With r²SCAN, we obtain for LaYNb2O8 (P2) (+1.5% biaxial strain in the (100) plane, other dimensions held) an orientationally averaged effective hole mass (harmonic average) of 2.001 m_e, an energy difference ΔE with respect to the unstrained lattice of 5.349 meV/atom and an average in-plane normal stress (+ tensile, − compressive) of 4.679 GPa.